Computed values

hexagonal Pt2Ge (P6_3/mmc)
functional: r2SCAN meta-GGA
computed E_gap: 0.00 eV

monoclinic Au4MnHf (C2/m), +4.5% shear, axes [010] and [100]
functional: r2SCAN meta-GGA
net magnetic moment μ: 0.74 μB per atom

hexagonal Sn5Mg (P-62m), uniaxially strained by +1.5% along [0001]
functional: r2SCAN meta-GGA
remark: without LO-TO splitting
maximum zone-center phonon frequency (no LO-TO splitting): 142 1/cm

Hf5AlC2 (P-6m2)
functional: r2SCAN meta-GGA
ΔHf: -0.69 eV/atom

CrCu4In (F-43m)
functional: PET-OMat-S (machine-learned potential)
minimum optical phonon frequency ω_min at the Γ point (imaginary modes negative): 77.19 1/cm

PbGeSi8 (R3m)
functional: BLYP
density of states N(E) averaged over approximately EF ± 0.2 eV: 0.104 states/eV per atom

tetragonal Ni2YGeAs (I4mm)
functional: HSE06 hybrid DFT
average volume per atom: 15.7 Å³/atom

orthorhombic AuAgCs2Te2 (Amm2)
functional: MS-B86bl
average volume per atom: 38.6 Å³/atom